DFT results

Compound & Space group & Method & Binding energy of the exciton by the Wannier-Mott model [eV] & Radius of the exciton by the Wannier-Mott model [Å] \\
\hline
wolframite-type NbInO$_{4}$ & - & the Wannier-Mott model (on r2SCAN's masses and permittivity) & 0.501 & 3.0 \\
CdAg$_{2}$SiSeS$_{3}$ & No. 8 & the Wannier-Mott model (on r2SCAN's masses and permittivity) & 0.051 & 23.1 \\